Simulation summary

## monoclinic HfO2 (P21/c), selenium replacing oxygen (Se_{O}), charge +1, spin 1/2, on the O site with 3 Hf at a mean 2.08 Å, about C1 symmetry, nucleus: Hf with 6 O at 2.04 to 2.27 Å and 1 Se at 2.52 Å, 2.52 Å from the atom with the most spin
HSE06 results
remark: this charge is never the stable one
spin-up minus spin-down electron count in the atom's Voronoi cell: 0.028 electrons
s-projected spin magnetization within the atom's PAW sphere: 0.001 electrons
p contribution to the site's PAW-sphere spin magnetisation: 0.002 electrons
atomic d spin population ρd (PAW sphere): 0.017 electrons